B on Si's site next to interstitial Fe in diamond cubic Si (Fd-3m) (charge 0, spin 3/2, about C3v symmetry, nucleus: Fe with 1 B at 2.26 Å and 9 Si at 2.40 to 2.81 Å, part of the defect and with the most spin) was studied in r2SCAN on HSE06 geometries, where its net spin within the atom's Voronoi cell equals 2.522 electrons.